{"compound": "3C-SiC", "system": "substitutional Na on the C site (Na_C), q = +3, Na relaxed off-site, no electron–phonon scattering, defect density 1e20 cm⁻³", "method": "PBEsol (partly with r2SCAN force constants) + T-matrix and Boltzmann transport", "remark": "the same calculation in r2SCAN missed its lab check on dopants that give free carriers; the defect's scattering is probably a little low; from a small supercell, whose images affect the defect strongly; rough, as a distortion around the defect is nearly unstable", "avg. phonon-defect relaxation rate 1/τ_def (f = 2 THz) [ns⁻¹]": 110, "avg. phonon-defect relaxation rate 1/τ_def (f = 3 THz) [ns⁻¹]": 34, "avg. phonon-defect relaxation rate 1/τ_def (f = 4 THz) [ns⁻¹]": 64, "avg. phonon-defect relaxation rate 1/τ_def (f = 6 THz) [ns⁻¹]": 51, "avg. phonon-defect relaxation rate 1/τ_def (f = 8 THz) [ns⁻¹]": 150, "avg. phonon-defect relaxation rate 1/τ_def (f = 12 THz) [ns⁻¹]": 150}